A (110) film of Sr4Mg3 (about 9 Å thick, with Zn for the outermost Mg) was studied in GGA-PBEsol (remark: doubtful), where its density of states within about 0.2 eV of the Fermi level equals 0.811 states/eV per atom.
Within GGA-PBEsol, a slab model of the (110) surface of ZrPd2In (t ≈ 9 Å, outermost In atoms replaced with Mg) is found to have a mean distance to the nearest neighbour of 2.708 Å, a height between the outermost atoms of 7.280 Å and a distance from a replaced site to the nearest atom of the rest of the film of 2.789 Å.